Simulation summary

HSE gives WRh2Al (P4/mmm) (remark: without LO-TO splitting) an ω_max(Γ) of 356 cm⁻¹.
PET-OMat-S (machine-learned potential) predicts that AlSc2In3N6 (P3m1) has a compression modulus of 180 GPa.